DFT results

| compound | space group | theory | result |
|---|---|---|---|
| (100) cubic NiPt surface | Fd-3m | r2SCAN meta-GGA | E_vac − EF 5.13 eV |
| cubic BaMgMoO6Sr | F-43m | r2SCAN meta-GGA | bulk modulus B 139 GPa |
| (112) orthorhombic lanthanum yttriate surface | - | r2SCAN meta-GGA | surface formation energy 1.13 J m⁻² |
| orthorhombic Li2S2SiTe | Cmc21 | r2SCAN meta-GGA | volume per atom 22.8 Å³/atom |